Computed values

Si(100)-(2×1), with one H on each dimer atom, surface Si atom (bonded to 3 Si, and to Zr of the adsorbate; 0.2 Å above the adsorbate-free surface's top heavy atom) beside the adsorbed product of the step Si-H* + Zr(NMe2)4 → Si-Zr(NMe2)3* + HNMe2, coverage 0.85 per nm²
functional: PBEsol ΔSCF on r²SCAN+rVV10 geometries
remark: its lab check passed, but had no case like this; the product may have lower forms
core-level Si 2p3/2 binding energy (from the vacuum level of the adsorbate-free surface, calibrated to one measured line): 103.65 eV
core-level Si 2p3/2 binding-energy shift (relative to the substrate's own line): -0.34 eV